First-principles data

When tin on the Co sublattice at the Σ11 (113)[1-10] symmetric tilt grain boundary in fluorite CoSi2 (1.07 solutes per nm² of boundary) is calculated with DFT-PBEsol (remark: not checked against measurements), the segregation energy from the same sort of site in bulk CoSi2 (negative if bound) (most stable site) is -0.98 eV.